## TbZrB₄ in P6/mmm, hexagonal
r²SCAN results
crystal density: 7.25 g cm⁻³
decomposition energy (negative if stable): -5 meV atom⁻¹
DOS(E_F): 0.22 per eV per atom

## ordered CdSe₀.₇₅S₀.₂₅ in Pmn2₁, orthorhombic
r2SCAN+rVV10 results
crystal density: 5.42 g cm⁻³
decomposition energy (negative if stable): 2 meV atom⁻¹
E_coh per atom: 2.80 eV/atom

## NdNiO2 in P4/mmm
r²SCAN results
crystal density: 7.76 g cm⁻³
decomposition energy (negative if stable): 167 meV atom⁻¹
DOS(E_F): 0.16 per eV per atom

## Ba₂Sb in Fm3̄m, cubic
r2SCAN+rVV10 results
crystal density: 4.78 g cm⁻³
E_coh per atom: 3.49 eV/atom
DOS(E_F): 0.601 per eV per atom
measured: Ba2Sb (La2Sb type, I4/mmm): density = 5.23 g/cm³ (X-ray diffraction)

## BaSrMgAs2 in Cmc21
r2SCAN+rVV10 results
crystal density: 4.40 g cm⁻³
decomposition energy (negative if stable): -23 meV atom⁻¹
E_coh per atom: 3.72 eV/atom

## Sc₅Si₄ in Cmce, orthorhombic
r²SCAN results
crystal density: 3.22 g cm⁻³
decomposition energy (negative if stable): 45 meV atom⁻¹
E_coh per atom: 5.11 eV/atom
DOS(E_F): 0.41 per eV per atom

## Sc₄IrTe in Pnma, orthorhombic
r2SCAN+rVV10 results
crystal density: 6.44 g cm⁻³
decomposition energy (negative if stable): 1 meV atom⁻¹
E_coh per atom: 5.41 eV/atom
DOS(E_F): 0.72 per eV per atom

## Ca3Al2Ge2 in Immm
r²SCAN results
crystal density: 3.06 g cm⁻³
decomposition energy (negative if stable): -12 meV atom⁻¹
E_coh per atom: 3.64 eV/atom
DOS(E_F): 0.24 per eV per atom

## Cu₂ZnSnTe₂Se₂ in C2, monoclinic
r2SCAN+rVV10 results
crystal density: 5.91 g cm⁻³
decomposition energy (negative if stable): 43 meV atom⁻¹
E_coh per atom: 3.31 eV/atom

## ZrNi₄As₂ in P4₂/mnm, tetragonal
r²SCAN results
crystal density: 8.58 g cm⁻³
decomposition energy (negative if stable): -14 meV atom⁻¹
E_coh per atom: 4.86 eV/atom
DOS(E_F): 0.74 per eV per atom

## rock-salt HfC in Fm-3m
GGA-PBEsol results
crystal density: 12.94 g cm⁻³
decomposition energy (negative if stable): -69 meV atom⁻¹
DOS(E_F): 0.14 per eV per atom
measured: density = 12.6 g/cm³ (NaCl type)

## YAgSb in F4̄3m, cubic
r2SCAN+rVV10 results
crystal density: 7.04 g cm⁻³
decomposition energy (negative if stable): 384 meV atom⁻¹
E_coh per atom: 3.99 eV/atom
DOS(E_F): 0.55 per eV per atom